First-principles data

ωB97M-V//ωB97X-D3(BJ) run on the gas-phase dissociative ionization e⁻ + HfF2(OH)2 → HfF2(OH) + OH⁺ + 2 e⁻ (remark: not checked against measurements) finished: thermochemical threshold energy at 0 K = 18.74 eV
r2SCAN+rVV10 run on α-arsenic telluride (C2/m), Sn_As center, 4i Wyckoff site, 6 Te neighbours, mean distance 2.87 Å finished: unpaired electrons (charge +1) = 0.0, unpaired electrons (charge 0) = 1, unpaired electrons (charge -1) = 0.0, local moment on the Sn atom (charge 0, in its PAW sphere) = 0.09 μB
RPBE//r2SCAN+rVV10 run on α-cristobalite SiO2(101) with 4.9 single Si-OH groups per nm², reaction O-Hf(NEt2)3* + H2O → O-Hf(NEt2)2(OH)* + HNEt2 (co-reactant's ligand exchange; following O-H* + Hf(NEt2)4 → O-Hf(NEt2)3* + HNEt2; the grafted Hf is bonded to one O and one OH of the surface), 1.63 nm² surface cell (remark: not checked against measurements) finished: adsorption energy before reaction (negative if bound) = -0.39 eV, reaction energy (from the separated reactants to the separated products) = -1.08 eV, reaction energy (from the separated reactants to the separated products, at the best site found) = -1.47 eV, reaction energy (from the separated reactants to the adsorbed products, before desorption) = -0.48 eV, desorption energy of the gaseous product = -0.59 eV
rev-vdW-DF2 run on the reaction CH3CHC(O)CCHCHC* → CH3CC(O)CCHCHC* + H* on Ir(111) (remark: not checked against measurements) finished: reaction energy (each species adsorbed separately) = -0.09 eV
r2SCAN+rVV10 run on otherwise clean Si(001)-2×1, with its top layer of Ge, reaction SiCl3* → SiCl2* + Cl* (decomposition of an adsorbed fragment; the group's Cl moves to a surface Ge atom that is two bonds from its site, and its Si atom bonds to a surface Ge atom that is two bonds from its site) at the two atoms of one dimer (Ge-SiCl3 and Ge-Cl), 2.36 nm² cell (remark: a state with two lone dangling bonds may have a lower, spin-polarized form) finished: length of the new Cl-Ge bond in the product = 2.18 Å, length of the new Si-Ge bond in the product = 2.46 Å
r2SCAN meta-GGA run on ruthenium aluminide (Pm-3m), Pt_Al center (remark: not checked against measurements) finished: solution energy (against bulk Pt and bulk Al) = 1.91 eV
r2SCAN meta-GGA run on amorphous multicomponent oxide with In, Ga and Zn cations in a mole ratio of 1:1:2, O atom (bonded to 1 In, 1 Ga and 1 Zn; 2.53 Å from the defect) at an O vacancy (charge +2; the missing O was bonded to 1 In, 1 Ga and 2 Zn; nearest metals Zn at 2.4 Å, Zn at 2.4 Å, Ga at 2.6 Å, Zn at 3.3 Å and Ga at 3.4 Å) (remark: not checked against measurements; a learned potential made the glass; includes a lasting rearrangement of the glass; without the cell's charged background, about 0.2 eV higher per unit of positive charge; with the core hole its sign may differ) finished: initial-state O 1s binding-energy shift (relative to its element's mean in the defect-free film) = -0.42 eV, initial-state O 1s binding-energy shift (relative to the same atom without the defect) = -0.78 eV
ωB97M(2)//PBE0-D3(BJ) run on gas-phase reaction SnMe3(hfac) → SnMe3 + hfac, hfac: hexafluoroacetylacetonato (remark: not checked against measurements) finished: bond dissociation enthalpy at 298 K = 360.9 kJ/mol
rev-vdW-DF2//r2SCAN+rVV10 run on Si(100)-(2×1), with one H on each dimer atom, etch step (*Si)SiI3 + I(g) → *Si• + SiI4(g) (I• breaking the last Si-Si back bond; once the site has reacted with 2 HI), 1.18 nm² cell (remark: r2SCAN+rVV10 missed its lab check on barriers; a barrierless path may exist; a lower path may exist; its electronic state is in doubt; other bonds change too; semilocal DFT tends to lower or remove radicals' barriers) finished: activation barrier (from the adsorbed state) = 1.02 eV, reverse barrier (from the adsorbed products) = 1.77 eV
r2SCAN-D4//ωB97X-D3(BJ) run on gaseous MnBr(CO), name: bromo(carbonyl)manganese (remark: not checked against measurements; the ion may have a lower form) finished: adiabatic electron affinity = 1.53 eV, anion vertical detachment energy = 1.76 eV
transition-state theory on HSE06-D3(BJ)//r2SCAN+rVV10 run on hydroxylated m-ZrO2(-111) with 4.5 bridging OH/nm², reaction C4H9S* + H2O → BuSH + OH* at a full inhibitor layer of butanethiol (bound by BuSH + OH* → C4H9S* + H2O; 3.0 per nm²), 1.33 nm² supercell, gas pressure 10 Pa (remark: r2SCAN+rVV10 missed its lab check on layers' densities and losses) finished: Arrhenius activation energy of the reaction from the adsorbed state (250 °C) = 0.66 eV, log10 of the rate constant of the reaction from the adsorbed state in s⁻¹ (250 °C) = 6.0, log10 of the reverse rate constant in s⁻¹ (250 °C) = 11.2, Arrhenius activation energy of desorption of the gaseous product (250 °C) = 1.05 eV, log10 of the rate constant of desorption of the gaseous product in s⁻¹ (250 °C) = 7.6, log10 of the reaction probability per collision (250 °C) = -6.5
HSE06 hybrid DFT run on alpha-Al2O3 (R-3c), Si on Al's site next to a vacancy of Al, charge -1, spin 1/2, about C1 symmetry, nucleus: O with 3 Al at 1.77 to 1.84 Å, 2.7 Å from the atom with the most spin finished: principal ¹⁷O hyperfine value (smallest in size) = 0.13 MHz, principal ¹⁷O hyperfine value (middle in size) = 0.16 MHz, principal ¹⁷O hyperfine value (largest in size) = -13.9 MHz, core-polarization part of the isotropic ¹⁷O hyperfine coupling = 3.56 MHz
r2SCAN meta-GGA run on Rh (Fm-3m), in tension along [210], other stresses relaxed finished: shortest Rh-Rh distance (among the unstrained crystal's neighbours, at the highest stress) = 2.65 Å, longest Rh-Rh distance (among the unstrained crystal's neighbours, at the highest stress) = 2.93 Å
RPBE//rev-vdW-DF2 run on SiCl3I(a) → SiCl3(a) + I(a) on the (110) face of CsCl-prototype RuSi terminated by both Ru and Si (remark: not checked against measurements) finished: reaction energy (each species adsorbed separately) = -1.41 eV
r2SCAN with HSE06 band edges run on PZT 50/50 (R3m), Sb_Ti center, at the chemical-potential limit giving the lowest formation energy, Δμ(Sb) = -0.06 eV, Δμ(Ti) = -5.38 eV (elemental references) (remark: not checked against measurements) finished: formation energy with Fermi level at valence band top (charge +1) = -2.11 eV, formation energy with Fermi level in mid gap = -0.17 eV
rev-vdW-DF2//r2SCAN+rVV10 run on amorphous Si3N4 with 4.3×10¹⁴ cm⁻² NH2 and 4.3×10¹⁴ cm⁻² NH, reaction N-H* + ZrCl4 → N-ZrCl3* + HCl, 1.16 nm² supercell (remark: not checked against measurements; its edge-sharing tetrahedra may be unusually reactive; one patch of a glass that a learned potential made; the slab has a lower form) finished: reaction energy (from the separated reactants to the adsorbed products) = -0.79 eV, reaction energy (from the separated reactants to the separated products) = -0.38 eV, desorption energy of the gaseous product = 0.42 eV
r2SCAN+rVV10//rev-vdW-DF2 run on the reaction Ta(HCl)NCl2* → TaNCl2* + HCl* on N-terminated ε-TaN(10-11) (remark: the same calculation in rev-vdW-DF2 missed its lab check; freeing the products takes more than this barrier; no saddle was found on the path; a reactant or product has no intact minimum) finished: energy of the proposed path's top above the adsorbed reactant = 0.00 eV
LDA + Kubo-Greenwood on PBEsol geometries run on NiAl3 (Pnma), anti-site disordering, degree of long-range order η = 0.00, 1 for perfect order, 0 for a random alloy, no lattice vibrations, isotropic average (remark: not checked against measurements; the lattice partly rebuilt itself on relaxing; a cell changed shape, which a film might not allow) finished: residual resistivity = 77.2 μΩ cm
r2SCAN meta-GGA run on InGaZnO4 in the amorphous state, H atom (neighbours Zn at 1.71 Å (which has 3 O), Zn at 2.00 Å (5 O); nearest O at 2.22 and 2.42 Å) with the most spin in its sphere at interstitial H (charge 0; as H on metal; nearest metals Zn at 1.7 Å, Zn at 2.0 Å, Ga at 2.7 Å, Zn at 2.9 Å and In at 3.2 Å) (remark: a learned potential made the glass; this form is never the stable one in HSE06) finished: isotropic ¹H hyperfine coupling = 886 MHz, principal ¹H hyperfine value (smallest in size) = 882 MHz, principal ¹H hyperfine value (middle in size) = 885 MHz, principal ¹H hyperfine value (largest in size) = 890 MHz
r2SCAN on r2SCAN+rVV10 geometries run on a-C:H with 36 at.% H (modeled as C96H54), reaction C=C + HF → C(F)-CH of one molecule with one C=C bond, reaction at the bond whose TS lies lowest of those examined (remark: barely checked against measurements; the glass is a bond-switching model; probably about 0.2 eV too low, to judge by coupled cluster on molecules) finished: activation barrier (from the molecule's lowest state beside the bond) = 0.94 eV
r2SCAN with HSE06 band edges run on ordered Hf0.5Zr0.5O2 (Cmmm), As_Zr center, at the chemical-potential limit giving the lowest formation energy, Δμ(As) = -0.76 eV, Δμ(Zr) = -8.04 eV (elemental references) (remark: the host itself is unstable; the chemical potentials are unsure; not checked against measurements) finished: formation energy with Fermi level at valence band top (charge +1) = -1.56 eV, formation energy with Fermi level at valence band top (charge 0) = 1.65 eV, formation energy with Fermi level at valence band top (charge -1) = 3.84 eV, formation energy with Fermi level in mid gap = 1.09 eV
CCSD(T)//ωB97X-D3(BJ) run on gas-phase dissociative ionization e⁻ + Zr(NMe2)(OH)2 → Zr(NMe2)(OH)⁺ + OH + 2 e⁻ (remark: not checked against measurements) finished: thermochemical threshold energy at 0 K = 11.45 eV
scalar-relativistic Hartree-Fock run on neutral Ru atom interacting with a neutral Sb atom in vacuum, lowest-energy spin-unrestricted solution found (remark: unlike r2SCAN's) finished: net number of unpaired spins (0.45 Å apart) = 5, net number of unpaired spins (0.5 Å apart) = 7, net number of unpaired spins (1.3 Å apart) = 3, net number of unpaired spins (1.4 Å apart) = 3, net number of unpaired spins (1.5 Å apart) = 5, net number of unpaired spins (1.6 Å apart) = 3
HSE06 on r2SCAN geometries run on a-In-Zn-O (cation ratio In:Zn = 1:3), O atom (bonded to 4 Zn at 1.94 to 2.08 Å), quenched sample no. 3, free of defects (remark: such values missed their lab check; a learned potential made the glass) finished: quadrupole coupling C_Q of ¹⁷O = 3.44 MHz